Simulation summary

| Formula | Space group | System | Method | Remark | Result |
|---|---|---|---|---|---|
| orthorhombic HC₂N₃ | #36 | - | HSE12s | - | theoretical smallest direct gap 6.758 eV |
| La2NiS | Cmcm | neutral S interstitial, 32-atom cell, from the pure elements | rev-vdW-DF2 | doubtful: it includes the strain energy of another functional's geometry | formation energy -2.75 eV |
| Ti2TaNbC4 | P4mm | (110) surface, 4.4 Å film | DFT (PBEsol) | - | density of states within about 0.2 eV of the Fermi level 0.387 states/eV per atom |
| tetragonal Ca₂Pt₄NiGe₃ | #115 | neutral Ge-on-Pt antisite (site 3 of 3), 30-atom supercell, referenced to the pure elements | DFT (PBEsol) | - | formation energy 0.84 eV |
| CaZr4Zn5 | P4/mmm | (101) surface, 13.2 Å film | hybrid DFT (HSE06) | doubtful: it includes the strain energy of another functional's geometry | surface energy 1.66 J/m2 |
| tetragonal Co₃NiSi₈ | #123 | substitutional Bi impurity at the Si site (next to 2 Co and 2 Ni), 1 out of 32 | hybrid DFT (HSE06) | - | substitution energy 3.26 eV |
| orthorhombic FeCo₅Al₆ | #65 | - | SevenNet-0 (machine-learned potential) | - | bulk modulus 194 GPa |
| tetragonal Hf₄NbN₅ (0 0 1) surface | #87 | d_slab = 6.7 Å | DFT (r2SCAN) | doubtful | density of states within about 0.2 eV of the Fermi level 0.246 states/eV per atom |
| monoclinic MnFeS₃ (0 1 0) surface | #11 | d_slab = 4.8 Å | PBEsol+DMFT | - | largest lasting moment of a d shell in the paramagnet 1.843 μB; largest instantaneous moment of a d shell 2.551 μB |
| Ca2SnO4 | Pbam | (100) surface, 11.5 Å film | SG4 | doubtful: it includes the strain energy of another functional's geometry | surface energy 1.55 J/m2 |
| monoclinic NbW₂Pt₂Si₆ | #8 | - | DFT (PBEsol) | - | density of states within about 0.4 eV of the Fermi level 0.446 states/eV per atom; shear modulus (Hill average) 74.81 GPa; Young's modulus (Hill average) 200.0 GPa; highest zone-centre vibration of the computed cell 399.2 cm⁻¹; Poisson's ratio (Hill average) 0.337; longitudinal speed of sound in a polycrystal 5.317 km/s |
| tetragonal CaMg₂CdTe₄ | #139 | - | DFT (r2SCAN) | - | formation energy -1.03 eV/atom |
| tetragonal Ti₂TaNbN₄ | #139 | - | rev-vdW-DF2 | doubtful: it includes the strain energy of another functional's geometry | formation energy -1.63 eV/atom |
| tetragonal VPd₅Au₂ | #139 | - | r2SCAN+D3(BJ) | doubtful: a missing or small moment may come from starting with too little spin, or none | density of states within about 0.4 eV of the Fermi level 0.789 states/eV per atom |
| Mg3RhAg | Cmcm | neutral Mg vacancy (next to 2 Ag, 9 Mg and 3 Rh), 30-atom cell, from the pure elements | DFT (r2SCAN) | - | formation energy 1.78 eV |
| PtAu4Ag | Cmc21 | neutral Ag vacancy, 36-atom cell, from the pure elements | r2SCAN+SOC | doubtful: it includes the strain energy of another functional's geometry | formation energy 0.87 eV |